formula; symmetry; case; theory; remark; result
ZrCl4 on an otherwise clean Cu(100) surface; -; molecularly adsorbed at 0.99 per nm²; r²SCAN+rVV10; -; "Q_Bader(adsorbate), net -0.50 e; change in work function on adsorption (ΔΦ) 0.18 eV"
the gas-phase reaction SiMe3Cl → SiMe2Cl + Me; -; -; a collision-limit estimate on r²SCAN-D4//PBE0-D3(BJ); not checked against measurements; "upper-bound log10 k(p→∞) at 200 °C, with k in s⁻¹ -20.5; upper-bound log10 k(p→∞) at 300 °C, with k in s⁻¹ -13.6; upper-bound log10 k(p→∞) at 400 °C, with k in s⁻¹ -8.8"
amorphous SiO2 with 4.1 Si-CH3 per nm²; -; methoxo(methyl)bis(methylcyclopentadienyl)hafnium adsorbed, 1.45 nm² cell; rev-vdW-DF2//r²SCAN+rVV10; "not checked against measurements; one patch of a glass that a learned potential made; the slab may have a lower form"; non-dissociative adsorption energy (negative if bound) -0.67 eV
bare W(110); -; "reaction Ta(NtBu)(NMe2)3 → Ta(NtBu)(NMe2)2* + NMe2* (Ta(NtBu)(NMe2)3 = (tert-butylimido)tris(dimethylamido)tantalum) at a full inhibitor layer of butanethiol (bound by BuSH → C4H9* + S* + ½ H2; 2.7 per nm²), less one molecule per cell,, 1.48 nm² cell, gas at 10 Pa"; transition-state theory on r²SCAN+rVV10; "not checked against measurements; a higher saddle may lie on the way; the inhibitors move aside, over an unknown barrier; with estimated vibrations"; "log10 of the pre-exponential factor for the reaction from the adsorbed state in s⁻¹ at 250 °C 13.1; lg(k/s⁻¹) for the reaction starting from the adsorbed state, 250 °C 9.9"
amorphous In-Ga-Zn oxide (In:Ga:Zn = 2:1:1); -; "O atom (bonded to 2 In and 2 Ga; to 2 In and 1 Ga without the defect; 2.19 Å from the defect) at an O vacancy holding two H (charge +2; as one H on metal and a hydroxyl; the missing O was bonded to 2 Ga and 1 Zn; nearest metals Ga at 1.8 Å, Ga at 1.9 Å, Zn at 2.1 Å, Ga at 2.5 Å and Ga at 3.7 Å)"; DFT (r2SCAN); "not checked against measurements; a learned potential made the glass; without the cell's charged background, about 0.2 eV higher per unit of positive charge; with the core hole its sign may differ"; "O 1s binding energy shift without final-state effects, relative to the O average in the defect-free film 0.79 eV; O 1s BE shift (initial state only, same atom, defective minus pristine) 1.11 eV"
gaseous ZrF(OH)2; -; name: fluorodihydroxozirconium; r²SCAN-D4//ωB97X-D3(BJ); not checked against measurements; "IE_v 7.04 eV; adiabatic ionization energy (AIE) 6.79 eV; VEA 0.24 eV; adiabatic EA 0.37 eV; vertical photodetachment energy of the anion 0.62 eV"
β-Si3N4(0001) surface with 6.0 NH2 groups and 6.0 NH groups per nm²; -; "etch step (*N)2(*NH)Hf(NH2) + HF(g) + H2O(g) → (*N)2(*NH)HfF + H2O(g) + NH3(g) (HF replacing NH2, with H2O as the proton's relay; Hf in place of the reacting Si atom; the site also has a dative bond to *NH), lateral cell size: 1.50 nm²"; r²SCAN+rVV10; "this method missed its lab check on barriers; a barrierless path may exist; a higher saddle may lie on the way; the saddle covers only a later part of the step; the saddle may be that of another motion"; "activation energy relative to the start of the reaction path 0.36 eV; transition-state energy relative to the separated reactants -2.21 eV; effective barrier (largest energy rise from an earlier to a later state along the pathway, including desorption) 1.19 eV"
gaseous [V(CF3)4]2; -; -; PBE0-D3(BJ); a ground state's spin is unsure; "min. d(V-C) (central atom–ligand) 2.011 Å; maximum V-C distance between the central atom and its ligands 2.820 Å; IAO atomic charge at the V center 1.14 e; q(V) of the central atom from Bader analysis 1.78 e; r(M···M) between the two central atoms 4.026 Å"
gaseous MnMe(CO)4⁺; -; quartet, cation of: tetracarbonyl(methyl)manganese; r²SCAN-D4//ωB97X-D3(BJ); a ground state's spin is unsure; "doublet–quartet electronic energy gap (ED − EQ) -0.40 eV; sextet–quartet electronic energy gap, E(sextet) − E(quartet) 0.68 eV"
amorphous In-Ga-Zn-O (In:Ga:Zn = 1:1:4); -; "O atom (bonded to 4 Zn; 3.02 Å from the defect) at an O vacancy holding one H (charge +1; as H on metal; the missing O was bonded to 4 Zn; nearest metals Zn at 2.0 Å, Zn at 2.0 Å, Zn at 2.0 Å, Zn at 3.0 Å and Zn at 3.4 Å)"; LAK on r²SCAN geometries; "such values missed their lab check; a learned potential made the glass; the sign means little, as η is near 1"; ¹⁷O QCC (C_Q) -1.46 MHz
porous organosilicate glass (SiCOH) with two methyl groups to three Si (modelled as Si27C18O45H54); -; reaction Si-O + HBr → Si-Br + H-O of one molecule with one Si-O bond, at one 1.64 Å bond picked for a low transition state, with the attacked Si bonded to 3 O and 1 C, and the leaving O to 2 Si at an angle of 133° to the bond; PBE0-D3(BJ) on r²SCAN+rVV10 geometries; "the same calculation in r2SCAN+rVV10 missed its lab check on reaction energies; the glass is a bond-switching model"; overall reaction energy from the free gas molecule and guest-free glass to the product (negative if downhill) 0.06 eV
gas-phase silylation Ru(EtCp)2 + SiH4 → Ru(EtCp)(SiH3) + EtCpH; -; EtCpH: 1-ethylcyclopentadiene; PW6B95-D3(BJ)//ωB97X-D3(BJ); not checked against measurements; H(TS) − ΣH(isolated starting reactants) at 298 K for step 1 of 2 on the singlet path 139.7 kJ mol⁻¹
gas-phase dissociation Rh(EtCp)(CO)2 → Rh(EtCp)(CO) + CO; -; -; r²SCAN-D4//ωB97X-D3(BJ); "not checked against measurements; a ground state's spin is unsure"; bond cleavage energy at 0 K 2.56 eV
orthorhombic (Pca2_1) Hf0.5Zr0.5O2(001) ferroelectric capacitor with Mo(110) electrodes at zero bias; -; 8 cation planes thick, ordered alloy, bcc Mo strained to fit the film, abrupt single-domain model, polarization counted from cubic fluorite, with Nb in place of all the outermost cations and 1/2 O added for each outermost cation at its top interface, at the top electrode; r²SCAN+rVV10; "this method missed its lab check; includes any change in the interface's bonding"; "Φn(P away from electrode) − Φn(P toward electrode) 0.43 eV; n-type Schottky barrier shift for P away from the electrode relative to P toward it, rescaled to a thick ferroelectric layer 0.46 eV; effective screening length λ_eff 0.038 Å"
O at an interstitial site in amorphous In-Ga-Zn oxide (In:Ga:Zn = 2:1:2 at. ratio); -; charge 0, as a peroxide ion, with O bonded to Ga at 1.88 Å, Zn at 2.01 Å, and O bonded to In at 2.12 Å, Zn at 2.16 Å, In at 2.50 Å; DFT (r2SCAN); a learned potential made the glass; "distance between the two bonded oxygen atoms 1.477 Å; highest harmonic vibrational frequency of the defect atoms (host fixed) 891 1/cm; mean atoms-in-molecules (AIM) charge of that oxygen -0.71 e"
diamond cubic Si; Fd-3m; Ga on Si's site next to Ge on Si's site, charge -1; DFT (r2SCAN); "such values missed their lab check; one k-point can split like atoms by about 0.3 eV; the frozen core may make Si's shifts 10 to 20% too large"; "initial-state ΔEB(Si 2p) w.r.t. perfect crystal (avg. of 3 atoms at r = 3.0 Å from defect center, lower-valued of 2 site types at this r) -0.69 eV; mean Si 2p BE shift vs. defect-free bulk in the initial-state approximation (3 atoms 3.0 Å from the defect centre, higher-valued of 2 groups at this distance) -0.30 eV; initial-state ΔEB(Si 2p) w.r.t. perfect crystal (avg. of 2 atoms at r = 4.0 Å from defect center, lower-valued of 2 site types at this r) -0.32 eV; mean Si 2p BE shift vs. defect-free bulk in the initial-state approximation (5 atoms 4.0 Å from the defect centre, higher-valued of 2 groups at this distance) -0.26 eV; initial-state Si 2p core-level binding energy shift relative to the pristine crystal for an atom 4.8 Å from the defect center -0.33 eV; Si 2p ΔBE (initial state, defective minus perfect crystal, 2-atom average at 4.9 Å from the defect center) -0.33 eV"